1. CuCoNiAl (F$\bar{4}$3m): DFT-PBE (remark: not the ground state) atomic volume 11.7 A^3/atom
2. VWS3Te (P3m1): PBE+D3(BJ) atomic volume 18.3 A^3/atom